Computed values

Crystal; Space group; System; Functional; Site-to-site spread in ⁵⁷Fe isomer shift (δ_max − δ_min) [mm/s]; QS of ⁵⁷Fe [mm/s]
Ba₂Fe₂Al₂H₁₃; P1; element: Fe; DFT (r2SCAN); 0.11; 0.45
Fe₂SiO₆; P312; element: Fe; DFT (r2SCAN); 0.80; 0.35
O3-type sodium ferrite; -; element: Fe; DFT (r2SCAN); 0.00; 0.34
ferrous orthosilicate spinel; -; element: Fe; DFT (r2SCAN); 0.00; 2.60